| crystal | symmetry | functional | result |
|---|---|---|---|
| monoclinic Li2Nb4O11 | C2/m | r2SCAN+rVV10 | 1L electron affinity 4.04 eV; single-layer thickness (outermost atoms, center to center) 5.94 Å; interlayer distance in the bulk crystal 7.40 Å; minimum interlayer atom–atom distance 2.59 Å |
| CaI2 | P-3m1 | r2SCAN+rVV10 | 1L electron affinity 2.71 eV; single-layer thickness (outermost atoms, center to center) 3.55 Å; relaxation strain of the exfoliated layer 0.0 %; interlayer distance in the bulk crystal 6.97 Å; minimum interlayer atom–atom distance 4.29 Å |
| monoclinic Tl2CO3 (dithallium carbonate) | C2/m | r2SCAN+rVV10 | 1L electron affinity 1.84 eV; single-layer thickness (outermost atoms, center to center) 3.42 Å; interlayer distance in the bulk crystal 5.14 Å; minimum interlayer atom–atom distance 3.26 Å |
| trigonal Li2PdBr6 | P-31m | r2SCAN+rVV10 | 1L electron affinity 5.90 eV; single-layer thickness (outermost atoms, center to center) 2.91 Å; relaxation strain of the exfoliated layer 0.2 %; interlayer distance in the bulk crystal 6.25 Å; minimum interlayer atom–atom distance 3.90 Å |